First-principles data

When Pm-3m NbIr3(111) on Pnma SnSe(100) is calculated with r2SCAN+rVV10 (remark: this method failed a lab check: work of separation), the work of separation (WoS) is 1.87 J/m². When a ScAlN2(100) [Pmc21] [wurtzite (11-20)]/InSb(110) [F-43m] stack is calculated with r2SCAN+rVV10 with HSE06 band edges, the Ev(ScAlN2) - Ev(InSb) is -1.63 eV and the Ec(ScAlN2) - Ec(InSb) is 2.49 eV. We ran r2SCAN+rVV10 with HSE06 band edges on a WSeTe/PtSe2 heterobilayer (remark: this method failed a lab check: barrier for holes) and found that its Ev(PtSe2) - Ev(WSeTe) is -1.027 eV. We ran r2SCAN+rVV10 on the BaTiF6(01-12) [R-3m]/AgAlTe2(110) [I-42d] interface and found that its work of separation (WoS) is 0.44 J/m², its minimum interfacial distance is 1.79 angstrom and its interface dipole Δ is -1.24 eV. We ran r2SCAN on the RhSi/Si(110) interface, with segregated Li and found that its energy per unit interface area is 0.87 J/m². We ran HSE06 on Pt(001)/GaN(0001) interface with Mg on the Ga site (2D concentration of 1.42×10¹⁴ atoms per cm²) (remark: a coarse k-mesh; a lone dopant may differ; an idealized interface; the same calculation in r2SCAN failed its lab check on Si and Ge) and found that its ΔΦBn (doped − undoped) is 0.26 eV. We ran r2SCAN with HSE06 band edges on the V2C/AlGaAs2(001) interface (remark: this method failed its lab check) and found that its n-type SBH is 0.81 eV and its p-type SBH is 0.93 eV. We ran r2SCAN+rVV10 on the MgF2(110) [P42/mnm]/NbN(100) [Fm-3m] interface (remark: an idealized interface; this method failed its lab check) and found that its inverse interfacial capacitance density at fixed ionic positions is -1.7 m²/F and its ΔEOT (frozen ions) is -0.6 angstrom. We ran r2SCAN+rVV10 with HSE06 band edges on a SrTiO3(110) [Pm-3m]/Sr3V2O8(01-12) [R-3m] stack and found that its Ev(SrTiO3) - Ev(Sr3V2O8) is 0.68 eV and its Ec(SrTiO3) - Ec(Sr3V2O8) is -1.22 eV. When the Al2O3(0001) [R-3c]/RuGa2(001) [Fddd] interface is calculated with r2SCAN+rVV10, the work of separation (WoS) is 1.47 J/m², the minimum interfacial distance is 2.49 angstrom and the interface dipole Δ is -0.87 eV. We ran r2SCAN+rVV10 on the SrZnF4(101) [I41/a]/InGaN2(010) [Pmc21] [wurtzite (10-10)] interface and found that its work of separation (WoS) is 1.53 J/m², its minimum interfacial distance is 1.87 angstrom and its interface dipole Δ is 0.39 eV. When In(101) on HfO2(110) (polar orthorhombic hafnia structure) is calculated with r2SCAN+rVV10, the vertical distance across the interface is 2.45 angstrom.